Simulation summary

At the r²SCAN level, manganese at the Σ5 [001](210) symmetrical tilt grain boundary in fcc copper (1.17 solute atoms per nm²) (remark: this method missed its lab check) shows a minimum segregation energy over all sites, relative to the most stable bulk Cu site (negative if bound) of -0.30 eV.